DFT results

LDA predicts that HfSnO₄ in P-3m1 (remark: doubtful) has a hole mass (harmonic mean over directions) of 2.801 m_e.
PBEsol gives Ca₂ZrTiO₆ in I4/m (remark: doubtful) a hole mass (harmonic mean over directions) of 0.723 m_e.
PBE+D3(BJ) predicts that Mg2ZnO3 in P-3m1 (+2% biaxial strain in the (0001) plane) (remark: doubtful) has a hole mass (harmonic mean over directions) of 1.143 m_e.
PBE predicts that a two-dimensional crystal of SnGeBi₄Te₈ (biaxially strained in plane by +1.2%) (remark: doubtful) has a hole mass (harmonic mean over directions) of 0.720 m_e.
revPBE+D3(BJ) predicts that NaInO2 in R-3m (-2% uniaxial strain along [11-20]) (remark: doubtful) has a hole mass (harmonic mean over directions) of 1.493 m_e.
PBEsol gives BaSrTi2O6 in P4/mmm (remark: doubtful) a hole mass (harmonic mean over directions) of 1.103 m_e.
PBE gives MgZnIn₄O₈ in F-43m (remark: doubtful) a hole mass (harmonic mean over directions) of 1.671 m_e.
r2SCAN predicts that GaAl₆P₇ in Cm (-1% isotropic strain within the (010) plane) has a hole mass (harmonic mean over directions) of 0.361 m_e, an energy relative to the unstrained cell of 2.495 meV/atom and a mean in-plane stress, positive in tension of -1.946 GPa.